crystal & space group & case & method & remark & result \\
\hline
BN & F-43m & (Si_B–v_B) defect complex, charge +1, Cs symmetry, atom: the defect's Si, with 4 N as neighbours & HSE06 at r²SCAN's lattice & the ground state's spin is unsure & highest single-atom vibrational wavenumber with all other atoms frozen 709 1/cm \\
cubic Sc2O3 & Ia-3 & Al on Sc's site next to a vacancy of O, charge +1, C1 symmetry, atom: the defect's Al, with 5 O as neighbours & RPBE at r²SCAN's lattice & - & highest single-atom vibrational wavenumber with all other atoms frozen 415 1/cm \\
4H-SiC & - & (B_Si–S_C) defect complex, 4H polytype, charge 0, C3v symmetry, atom: the defect's B, with 3 C and 1 S as neighbours & RPBE at r²SCAN's lattice & - & highest single-atom vibrational wavenumber with all other atoms frozen 693 1/cm \\
zinc-blende AlAs & F-43m & O on As's site next to O on As's site, charge +2, C2v symmetry, atom: the other of the defect's two O, with 3 Al as neighbours & r2SCAN meta-GGA & further local modes may be missing & highest single-atom vibrational wavenumber with all other atoms frozen 441 1/cm; middle principal Einstein frequency of the atom with the rest of the lattice held fixed 413 1/cm; lowest principal Einstein frequency of the atom with the rest of the lattice held fixed 323 1/cm \\
rhombohedral AlLaO3 & R-3c & (Hf_Al–Si_Al) defect complex, charge +2, C1 symmetry, atom: the defect's Si, with 6 O as neighbours & HSE06 at r²SCAN's lattice & - & highest single-atom vibrational wavenumber with all other atoms frozen 532 1/cm \\
monoclinic ZrO2 & - & (Hf_Zr–N_O) defect complex, charge +4, at a 3-fold site of O, C1 symmetry, atom: the defect's N, with 2 O, 1 Hf and 1 Zr as neighbours & r2SCAN meta-GGA & - & highest single-atom vibrational wavenumber with all other atoms frozen 912 1/cm; middle principal Einstein frequency of the atom with the rest of the lattice held fixed 757 1/cm; lowest principal Einstein frequency of the atom with the rest of the lattice held fixed 310 1/cm \\
Si & - & (S_Si–Te_Si) defect complex, charge +2, C3v symmetry, atom: the defect's S, with 3 Si as neighbours & RPBE at r²SCAN's lattice & - & highest single-atom vibrational wavenumber in a 64-site cell with one k-point and all other atoms frozen 309 1/cm \\
HfSiO4 & I41/amd & B on Si's site next to P on Si's site, charge 0, Cs symmetry, atom: the defect's B, with 4 O as neighbours & r2SCAN meta-GGA & - & highest single-atom vibrational wavenumber with all other atoms frozen 794 1/cm; middle principal Einstein frequency of the atom with the rest of the lattice held fixed 715 1/cm; lowest principal Einstein frequency of the atom with the rest of the lattice held fixed 714 1/cm \\
wurtzite AlN & P63mc & Be on Al's site next to Zr on Al's site, charge +1, C1 symmetry, atom: the defect's Be, with 3 N as neighbours & RPBE at r²SCAN's lattice & - & highest single-atom vibrational wavenumber with all other atoms frozen 689 1/cm \\
α-Al2O3 & R-3c & C on Al's site next to Y on Al's site, charge -1, C1 symmetry, atom: the defect's C, with 3 O and 1 Al as neighbours & r2SCAN meta-GGA & the structure may be metastable in r2SCAN & highest single-atom vibrational wavenumber with all other atoms frozen 903 1/cm; middle principal Einstein frequency of the atom with the rest of the lattice held fixed 772 1/cm; lowest principal Einstein frequency of the atom with the rest of the lattice held fixed 706 1/cm \\
cubic diamond (C) & - & (C_i–C_i) defect complex, charge -1, C1 symmetry, atom: the defect's C with the longer distance to its nearest C, with 3 C as neighbours & r2SCAN meta-GGA & - & highest single-atom vibrational wavenumber with all other atoms frozen 1431 1/cm; middle principal Einstein frequency of the atom with the rest of the lattice held fixed 1190 1/cm; lowest principal Einstein frequency of the atom with the rest of the lattice held fixed 679 1/cm \\
ZnSe & - & (Cl_Se–N_Se) defect complex, charge 0, Cs symmetry, atom: the defect's N, with 4 Zn as neighbours & r2SCAN meta-GGA & - & highest single-atom vibrational wavenumber with all other atoms frozen 568 1/cm; middle principal Einstein frequency of the atom with the rest of the lattice held fixed 523 1/cm; lowest principal Einstein frequency of the atom with the rest of the lattice held fixed 492 1/cm \\